DFT results

When Sn12As2P7 [P-3m1] is calculated with r2SCAN, the energy width of the hyperbolic regime is 0.00 eV, the C* is 3, the L* value is 88, the color coordinate a* is -3, the b* value is 0.00 and the lowest plasma energy ħω_p over all polarisations is 3.14 eV.
When Pt6ZnGa8Ge3 [P-4m2] is calculated with r2SCAN, the energy width of the hyperbolic regime is 0.00 eV, the C* is 17, the L* value is 83, the color coordinate a* is 5, the b* value is 17 and the lowest plasma energy ħω_p over all polarisations is 5.39 eV.
When CaAgZn [Pnma] is calculated with r2SCAN, the energy width of the hyperbolic regime is 0.00 eV, the C* is 2, the L* value is 88, the color coordinate a* is -2, the b* value is 1 and the lowest plasma energy ħω_p over all polarisations is 4.50 eV.
When YAu6 [R-3] is calculated with r2SCAN, the energy width of the hyperbolic regime is 0.00 eV, the C* is 9, the L* value is 81, the color coordinate a* is -3, the b* value is 9 and the lowest plasma energy ħω_p over all polarisations is 5.33 eV.